Simulation summary

ωB97M-V//r2SCAN+rVV10 run on amorphous HfO₂ with 6.7 OH per 100 Å² of surface, reaction O-H* + HfCl4 → O-HfCl3* + HCl at a full inhibitor layer of 1-hexyne (bound by BuCCH + OH* → C6H9* + H2O; 5.0 per nm²), less one molecule per cell,, cell footprint 1.19 nm² (remark: not checked against measurements; from a constrained structure, not a true saddle; one patch of a glass that a learned potential made; the true top may be higher) finished: transition-state energy referenced to the reactants at infinite separation = -0.53 eV, activation barrier relative to the adsorbed state = 0.16 eV, transition-state destabilization by the inhibitor (positive if raised), inhibited minus uninhibited surface at their respective best sites = 1.07 eV
r2SCAN+rVV10 run on methylated amorphous SiO2 (a model of SiOCH), with 2.8 Si-CH3 and 1.4 OH per nm², carrying the product of O-H* + Mo(MeCp)(CO)2(NO) → O-Mo(CO)2(NO)* + MeCpH, H2 adsorbed, 1.45 nm² cell (remark: one patch of a glass that a learned potential made; the slab may have a lower form) finished: dipole moment change per cell upon adsorption (positive end outward = positive) = 0.29 e Å, vibrational zero-point term in the adsorption energy = 0.11 eV, ΔS_ads (harmonic, 250 °C, 1 bar) = -102 J/(mol K)
transition-state theory on optB88-vdW//r2SCAN+rVV10 run on clean Ru(0001) surface, reaction [C8H17S]* + Ru(tmm)(CO)3 → [C8H17S]Ru(tmm)(CO)2* + CO (Ru(tmm)(CO)3 = tricarbonyl(trimethylenemethane)ruthenium) at a full inhibitor layer of 1-octanethiol (bound by OctSH → C8H17S* + ½ H2; 5.7 per nm²), less one molecule per cell,, in-plane cell area 1.57 nm², pressure of the gas 10 Pa (remark: not checked against measurements; from a constrained structure, not a true saddle; the reference layer relaxed to a lower form; the top may be a constrained point on the way into the layer; with estimated vibrations) finished: log10 of the net turnover frequency in s⁻¹ at 150 °C, neglecting competing reactions = -13.1, log10 of the net turnover frequency in s⁻¹ at 250 °C, neglecting competing reactions = -10.9, log10 of the net turnover frequency in s⁻¹ at 350 °C, neglecting competing reactions = -9.4
r2SCAN+rVV10 run on clean W(110) surface, reaction MoO2Cl2 → MoOCl2* + O* at a full inhibitor layer of ethanol (bound by EtOH → C2H5O* + ½ H2; 6.7 per nm²), less one molecule per cell,, cell footprint 1.48 nm² (remark: not checked against measurements; the reference layer relaxed to a lower form; the top may be a constrained point on the way into the layer; the top of the way in, as none of the reaction's own was located) finished: transition-state energy referenced to the reactants at infinite separation = -0.99 eV, transition-state destabilization by the inhibitor (positive if raised), inhibited minus uninhibited surface at their respective best sites = 4.04 eV
r2SCAN+rVV10 run on pristine (100) surface of TiN, Mo(CO)6 adsorbed on a full inhibitor layer of butylphosphonic acid (bound by BuPO3H2 → PC4H10O3* + ½ H2; 5.6 per nm²), less one molecule per cell,, cell footprint 1.78 nm² (remark: its electronic state is in doubt) finished: shortest distance from the molecule's C to an inhibitor's H = 2.66 Å, height of the precursor Mo atom above the topmost heavy atom of the undisturbed layer = 2.1 Å, total Bader charge of the adsorbed molecule = -0.02 e
transition-state theory on rev-vdW-DF2//r2SCAN+rVV10 run on clean Cu(111) surface, reaction [C4H9S]* + Ru(dmpd)2 → dmpd* + [C4H9S]Ru(dmpd) (Ru(dmpd)2 = bis(2,4-dimethylpentadienyl)ruthenium) at a full inhibitor layer of butanethiol (bound by BuSH → C4H9S* + ½ H2; 6.1 per nm²), less one molecule per cell,, in-plane cell area 1.48 nm², pressure of the gas 10 Pa (remark: not checked against measurements; an inhibitor lifts off the surface, over an unknown barrier; from a constrained structure, not a true saddle; with estimated vibrations) finished: base-10 logarithm of the unimolecular rate constant from the adsorbed state in s⁻¹ at 250 °C = -31.6